DFT results

[r2SCAN] NiSi (space group Pmmn): DOS within ~0.2 eV of EF = 0.258 states/eV per atom, mean Fermi velocity ⟨vF⟩ = 6.078 10⁵ m/s
[PBEsol] rock-salt ScP (space group Fm-3m), (110) surface, 3.7 Å film: avg. NN distance rNN = 2.486 angstrom, distance between the top and bottom atomic planes of the slab = 2.061 angstrom, minimum interatomic distance = 2.486 angstrom
[WC] CSi7 (space group Cm, monoclinic), (010) surface plane, thickness t = 3.6 Å: IP = 5.10 eV
[PBE] Na4MgAu (space group I422, tetragonal), neutral Au-on-Na antisite defect (AuNa), 24 atoms/cell: DOS within ~0.4 eV of EF = 0.365 states/eV per atom